| crystal | symmetry | case | theory | result | experimental value |
|---|---|---|---|---|---|
| YAlGeO₅ | Pbam | - | LDA | computed smallest direct gap 4.024 eV | - |
| ScSbSe₃ | P2₁/m | biaxially strained by -0.8% in the (001) plane | LAK | computed smallest direct gap 1.146 eV | - |
| Ba₂TiSnO₆ | Pmm2 | - | mTASK | computed smallest direct gap 3.903 eV | - |
| zircon-type HfSiO₄ | - | uniaxially strained by -0.75% along [110] | SCAN | computed smallest direct gap 6.330 eV | - |
| C5H4O3 | P21/c | at 8 GPa | HSE06+D3 | computed smallest direct gap 4.256 eV; hole mass (harmonic mean over directions) 2.861 m_e | - |
| C3Br3N3 | C2/c | - | r²SCAN50+SOC | computed smallest direct gap 7.431 eV | - |
| Cs₂TlAs | Amm2 | - | HSE06 | computed smallest direct gap 0.700 eV; hole mass (harmonic mean over directions) 1.786 m_e | - |
| BaSrScBiO₆ | R3 | - | QSGW | computed smallest direct gap 5.150 eV | - |
| Sr2HfSe4 | P21/m | - | HSE06 | computed smallest direct gap 2.971 eV; hole mass (harmonic mean over directions) 1.020 m_e | - |
| Al₂Se₃ | Pna2₁ | uniaxially strained by +1.6% along [100] | GW (G₀W₀@r²SCAN) | computed smallest direct gap 2.057 eV | unstrained Al2Se3 (wurtzite, P63mc): band gap 3.1 eV (298 K) |
| Be₂SnPbAs₄ | I-4 | - | HSE06 | computed smallest direct gap 0.810 eV | - |
| CdZn5Se4Te2 | P31m | +0.8% biaxial strain in the (0001) plane | vdW-DF3-opt2 | computed smallest direct gap 0.690 eV | - |
| C₄Cl₃CoO₄Ge | R3 | fixed C₄Cl₃CoO₄Sn cell | HSE06+D3 | computed smallest direct gap 4.694 eV | - |
| As₄SO₇ | P-1 | pressurized to 4.5 GPa | HSE06+D3(BJ) | computed smallest direct gap 3.906 eV | - |
| WCl₆ | P-31m | - | rev-vdW-DF2 | computed smallest direct gap 1.546 eV | - |
| Y₂ScInO₆ | R-3 | - | r2SCAN | computed smallest direct gap 5.079 eV | - |
| Ca₃SrTa₂O₉ | P-3m1 | - | TPSS | computed smallest direct gap 3.584 eV | - |
| MgZn₃Se₄ | P-4m2 | - | PBEsol+U | computed smallest direct gap 1.542 eV | - |
| LiO₂Br | P4₂/ncm | biaxially strained by +2.4% in the (001) plane | r²SCAN-L | computed smallest direct gap 1.921 eV | - |
| Pb4ZnS5 | I4 | on the lattice of Pb4CdS5 | r2SCAN | computed smallest direct gap 1.606 eV | - |
| In3Ga3P2Sb3As | P1 | - | HSE06 | computed smallest direct gap 0.463 eV | - |
| SeO₂ | P1 | - | HSE06+D3(BJ) | computed smallest direct gap 4.798 eV | - |
| C₈H₈N₁₈O₈ | P-1 | biaxially strained by +1% in the (001) plane | r²SCAN+D3(BJ) | computed smallest direct gap 1.911 eV | - |
| Mg₃CdO₄ | Pmmm | - | HSE06 | computed smallest direct gap 4.374 eV | - |
| MgIn₂CdCl₆ | R3 | - | HSE06 | computed smallest direct gap 4.244 eV | - |
| Pb7SSe5Te | R3m | - | HSE06 | computed smallest direct gap 0.825 eV | - |
| SnPbCd₂Br₄I₄ | P-1 | (100) plane strained biaxially by +2.25%, remaining dimensions unchanged | B3LYP | computed smallest direct gap 3.592 eV | - |
| CsK₂InBr₄ | I4/mmm | pressurized to 1 GPa | HSE06 | computed smallest direct gap 3.265 eV; hole mass (harmonic mean over directions) 0.438 m_e | - |
| α-CF4 | C2/c | +1.5% biaxial strain in the (001) plane | HSE06+D3 | computed smallest direct gap 11.81 eV; energy relative to the unstrained cell -0.169 meV/atom; mean in-plane stress, positive in tension 0.186 GPa | - |
| Cs2La2TeSe3 | P3m1 | +3% biaxial strain in the (11-20) plane | PBE0 | computed smallest direct gap 3.373 eV | - |
| MgGaSiN3 | Cc | - | PBEsol | computed smallest direct gap 3.608 eV | - |
| C₃H₉ClSi | P2₁/m | applied [001]–[010] shear of +3.6% | MGGAC | computed smallest direct gap 7.072 eV | - |